DFT results

cubic boron arsenide (F-43m), interstitial fluorine atom, BTE-RTA, T = 300 K, q = -1, n_def = 1e20 cm⁻³, carrier-phonon scattering not included by r2SCAN + T-matrix and Boltzmann transport (remark: this method missed its lab check on dopants that give free carriers) -> frequency below which phonons contribute 50% of κL 4.7 THz, cutoff phonon mean free path for 50% accumulation of κ_lat 260 nm